Calculated properties

## Si(100)-(2×1), with one H on each dimer atom, reaction Si-H* + SbCl3 → Si-SbCl2* + HCl (ligand exchange on a hydrogen-ended surface), 1.18 nm² cell
r²SCAN+rVV10 results
zero-point vibrational contribution to the activation energy out of the adsorbed precursor state: -0.12 eV
zero-point vibrational energy (ZPVE) correction to the TS energy, relative to the separated reactants: -0.10 eV
ΔZPE_ads before reaction: 0.01 eV
zero-point correction to ΔE_rxn, from the separated reactants to the separated products: -0.03 eV

## amorphous Si3N4 substrate covered with NH2 at 4.3 per nm² and NH at 4.3 per nm², etch step (*N)3Si(NH2) + HCl(g) → (*N)3SiCl + NH3(g) (HCl replacing NH2), initial coordination shell of the reacting Si: 4 N at 1.72, 1.75, 1.77 and 1.77 Å, scissile bond 1.72 Å, supercell area 1.16 nm²
r²SCAN+rVV10 results
remark: one patch of a glass that a learned potential made; one site of one small amorphous model; the saddle covers only a later part of the step; the surface is metastable, as it has a lower form
barrier ZPE correction (referenced to the adsorbed initial state): -0.03 eV
zero-point vibrational energy (ZPVE) contribution to the transition state energy relative to isolated reactants: 0.15 eV

## otherwise uncovered germanium (001) surface with 2×1 periodicity, reaction NH2* → NH* + H* (decomposition of an adsorbed fragment; the group's H moves to a surface Ge atom that is two bonds from its site, and its N atom bonds to a surface Ge atom that is bonded to its site) at neighbouring atoms of two dimers in one row (Ge-NH2 and Ge-H), lateral cell area of 2.56 nm²
r²SCAN+rVV10 results
ΔE_ZPE of activation: -0.15 eV